First-principles data

Compound & Case & Functional & Specific surface energy [J m⁻²] \\
\hline
A-type lanthanum oxide & (10-11) face, film 8.9 angstroms in thickness & r2SCAN & 1.21 \\